Simulation summary

## Si$_{0.5}$Ge$_{0.5}$(100)-(2×1):H (one H per dimer atom), etch step (*Ge)2(*SiH)Ge• + COF2(g) → (*Ge)2(*SiH)GeF + COF(g) (the dangling bond taking F from COF2), 1.22 nm² slab model
r²SCAN+rVV10 results
remark: its k-points omit Γ, so the gap may be too wide; one random arrangement of the alloy
position of the slab's highest filled level prior to reaction, with the vacuum level set to zero: -5.01 eV
E$_{LUMO}$ (slab, before reaction, vs. vacuum): -4.12 eV
vacuum-referenced energy of the slab's highest occupied state after reaction and desorption of any volatile product: -5.38 eV

## the transition state of the gas-phase addition VOCl3 + HI → V(OH)Cl3I, singlet path
ωB97X-D3(BJ) results
r_H–I (breaking bond): 1.95 angstrom
Mayer bond order (MBO) of the H–I bond being broken: 0.42
interatomic distance R(V-I) of the incipient bond: 2.98 angstrom
V–I Mayer bond order (forming bond): 0.65
interatomic distance R(H-O) of the incipient bond: 1.15 angstrom
H–O Mayer bond order (forming bond): 0.49

## step HfI$_{4}$* + SiCl$_{3}$* → HfI$_{3}$* + SiCl$_{3}$I* on the Si-terminated (210) facet of HfSi (axes b < c < a)
RPBE//rev-vdW-DF2 results
remark: close to its periodic image, so may depend on the cell's size; the barrier may be too low, as DFT didn't follow the whole path; a much lower path may exist
activation energy E$_{a}$ (reference: reactants adsorbed separately): 1.77 eV

## Sn on Ga's site with added H near the interface of amorphous Al2O3 on β-Ga2O3(-201), 0.5 Å inside β-phase Ga$_{2}$O$_{3}$ from interface #1
HSE06 hybrid DFT results
remark: one site in one model
net magnetic moment (spin only) in charge state +1: 1 μB
largest atomic Hirshfeld spin population, on Sn, charge state +1: 0.36 μB